First-principles data

| formula | case | functional | remark | principal ²⁹Si hyperfine value (smallest in size) [MHz] | principal ²⁹Si hyperfine value (middle in size) [MHz] | principal ²⁹Si hyperfine value (largest in size) [MHz] |
|---|---|---|---|---|---|---|
| c-Si | complex of a vacancy and the Li interstitial, charge +1, spin 1, about C3v symmetry, nucleus: Si with 4 Si at 2.35 to 2.36 Å, 3.69 Å from the atom with the most spin, mean of 6 alike | HSE06 | the isotropic part lacks core polarization | -5.72 | -5.96 | -12.8 |